Formula & Space group & System & Theory & Result & expt. \\
\hline
HAsTe3 & R-3 & - & r2SCAN+D4 & density of states within about 0.2 eV of the Fermi level 0.440 states/eV per atom & - \\
ordered In$_{0.5}$Ga$_{0.5}$Se & R3m, No. 160 & uniaxial strain ∥ [1-100]: +4.5%, transverse dimensions constant & r2SCAN+D3(BJ) & energy relative to the unstrained cell 12.83 meV/atom; uniaxial stress, positive in tension 3.353 GPa & - \\
NiGa$_{2}$O$_{4}$ & I4/mmm, No. 139 & - & PBEsol & density of states within about 0.2 eV of the Fermi level 0.324 states/eV per atom; spin polarisation near the Fermi level 3.05 %; largest spin moment on one atom 0.266 μB & - \\
SrTiO$_{3}$ & Amm2, No. 38 & -1.5% [001] uniaxial strain & B3LYP & calculated smallest direct gap 4.241 eV & unstrained SrTiO3 (Pm-3m): smallest direct gap 3.74 eV (photoelectrolysis quantum efficiency) \\